DFT results

When tetragonal Ag2ZnSiTe4 [I-42m] is calculated with r2SCAN and r2SCAN+rVV10, the highest polar longitudinal frequency is 355 cm-1. When orthorhombic BaBAsS4 [Pnma] is calculated with r2SCAN and r2SCAN+rVV10, the highest polar longitudinal frequency is 955 cm-1. We ran r²SCAN on antiferroelectric PMW and found that its highest polar longitudinal frequency is 867 cm-1. We ran r2SCAN+U and HSE06 on monoclinic Bi6CoO8(SO4)2 [C2] and found that its highest polar longitudinal frequency is 1199 cm-1. When monoclinic gallium monoselenide [C2/m] is calculated with r2SCAN and r2SCAN+rVV10, the highest polar longitudinal frequency is 295 cm-1. When cubic caesium hexachlorogermanate [Fm-3m] is calculated with r2SCAN and r2SCAN+rVV10, the highest polar longitudinal frequency is 323 cm-1. We ran r²SCAN on orthorhombic ordered Mg0.5Zn0.5S [Pmc21] and found that its highest polar longitudinal frequency is 413 cm-1. When orthorhombic SrDy2S4 [Pnma] is calculated with r²SCAN, the highest polar longitudinal frequency is 352 cm-1. We ran r2SCAN and r2SCAN+rVV10 on monoclinic TlPb2Cl5 [P21/c] and found that its highest polar longitudinal frequency is 226 cm-1. We ran r2SCAN and r2SCAN+rVV10 on C6H15BrN3NaO3 [P31c] and found that its highest polar longitudinal frequency is 3524 cm-1. When orthorhombic YZnInSe3 [Cmcm] is calculated with r2SCAN and r2SCAN+rVV10, the highest polar longitudinal frequency is 244 cm-1. We ran r²SCAN on SrYCuSe3 [Cmcm] and found that its highest polar longitudinal frequency is 230 cm-1.